Computed values

DFT-PBEsol predicts that the (100) face of CaInO2Cl (C2/m) (thickness t = 21.6 Å) has a calculated band gap of 2.10 eV.
HISS predicts that the (100) surface of MgCd2S2Se (Imm2) (4.1 Å film) has a calculated band gap of 3.75 eV.
DFT-HSE06 predicts that TaMoSi (P-62m) has a calculated band gap of 0.00 eV.
HSE06+D3(BJ) predicts that SnWMoSe3S3 (Cm) has a calculated band gap of 0.55 eV.
r2SCAN+SOC predicts that the (100) face of RhPt (P4/nmm) (thickness t = 10.9 Å) has a calculated band gap of 0.00 eV.
DFT (LDA) gives K4Au2PSb (Amm2) a calculated band gap of 0.85 eV.
GW (G0W0@r2SCAN) gives the (100) face of ordered InP0.5As0.5 (Pca2_1) (thickness t = 10.9 Å) a calculated band gap of 1.24 eV.
DFT-HSE06 predicts that V3CrMoAl (I4/mmm) has a calculated band gap of 0.00 eV.
DFT (LDA) gives a thin film exposing the (110) face of Mg3Ir2Ag (with a thickness of about 11 Å, orientation given in the ordered crystal's own axes) a calculated band gap of 0.00 eV.
DFT-HSE06 predicts that the (010) face of Au8CuGe2 (C2/m) (thickness t = 5.3 Å) has a calculated band gap of 0.00 eV.
DFT (LDA) predicts that Fe6CoPt (P4/mmm) has a calculated band gap of 0.00 eV.
mBEEF gives the (10-10) face of Ba2Ag6In (P-3m1) (thickness t = 10.9 Å) a calculated band gap of 0.00 eV.
HSE12+SOC predicts that LiMg3Rh4Zn4 (Cm) has a calculated band gap of 0.00 eV.
rMS-RPBEl gives NbSnS2Se2 (C2/m) a calculated band gap of 0.00 eV.
DFT-r2SCAN predicts that the (001) face of Pb4CdS5 (Immm) (thickness t = 10.3 Å) (remark: doubtful: the gap is so narrow that the bands may be crossed or inverted) has a calculated band gap of 0.11 eV.
mBEEF predicts that the (001) face of HfPtGe (Pnma) (thickness t = 7.6 Å) has a calculated band gap of 0.00 eV.
DFT-r2SCAN predicts that Rh3Sn (Fmmm) has a calculated band gap of 0.00 eV.
r2SCAN+SOC gives the (110) face of MoPt4 (I4/mmm) (thickness t = 7.7 Å) a calculated band gap of 0.00 eV.
r2SCAN+SOC gives the (10-10) face of LaScNi2Sn2 (P-3m1) (thickness t = 11.5 Å) a calculated band gap of 0.00 eV.
DFT-r2SCAN gives Al4TeS5 (Imm2) a calculated band gap of 3.05 eV.
DFT-PBEsol predicts that the (100) face of Ta3Nb2Fe (Cmmm) (thickness t = 9.0 Å) has a calculated band gap of 0.00 eV.
HISS predicts that Rh2Co8Pt (C2/m) has a calculated band gap of 0.00 eV.
HISS gives the (11-20) surface of PtNi2Cu3 (P3m1) (6.5 Å film) a calculated band gap of 0.00 eV.
DFT-r2SCAN predicts that the (110) surface of CaScAuTe3 (P21/m) (10.9 Å film) has a calculated band gap of 0.93 eV.